Calculated properties

- monoclinic InGaZnO4 (IGZO) (P2/m), complex of N incorporated on the O sublattice and Li incorporated on the Zn sublattice (N_O–Li_Zn), Ga and Zn ordered in rows, charge +3, spin 1/2, on the O site with 2 Ga and 2 Zn at a mean 1.99 Å, about C1 symmetry, nucleus: In with 6 O at 2.08 to 2.24 Å, 3.05 Å from the atom with the most spin: r²SCAN on HSE06 geometries (remark: the isotropic part lacks core polarization) indium-115 isotropic HFC constant 46.6 MHz, b(¹¹⁵In) (A∥ = a + 2b) 4.01 MHz
- bixbyite In2O3 (Ia-3), Si on In's site next to interstitial O, charge 0, spin 1/2, on the In site with 6 O at a mean 2.19 Å, about C1 symmetry, nucleus: In with 7 O at 2.09 to 2.47 Å, 2.09 Å from the atom with the most spin: PBEsol on HSE06 geometries (remark: this charge is never the stable one; the isotropic part lacks core polarization) indium-115 isotropic HFC constant -73.4 MHz, b(¹¹⁵In) (A∥ = a + 2b) -1.08 MHz